Computed values

formula  space group  case  functional  remark  result  measured
NpRu2  Fd-3m  -  rVV10  doubtful  density of states within about 0.2 eV of the Fermi level 2.114 states/eV per atom; spin polarisation near the Fermi level 45.71 %; largest spin moment on one atom 3.274 μB  -
layered perovskite Sr₂VO₄  -  under biaxial strain of -0.5% in the (100) plane  hybrid DFT (HSE06)  -  magnetic moment 0.14 μB/atom  -
Cd3Be5S4Se4  P3m1  at 4 GPa  r2SCAN+D4  -  hole mass (harmonic mean over directions) 0.436 m_e  -
intermetallic PtNi  Pmmn  -  WC  -  calculated band gap 0.00 eV  Pt0.5Ni0.5 (alloy, disordered fcc, Fm-3m): band gap = 0 eV (a metal, no gap)